Computed values

- C2H5 adsorbed on Rh(111) precovered with 2.5 Me-amd per nm², 1.57 nm² cell, Me-amd: N,N'-dimethylacetamidinate: rev-vdW-DF2 closest C(ads)–Rh(surf) contact 2.11 angstrom, longest C-H bond length in the adsorbate 1.12 angstrom, C–C bond length in the adsorbate 1.52 angstrom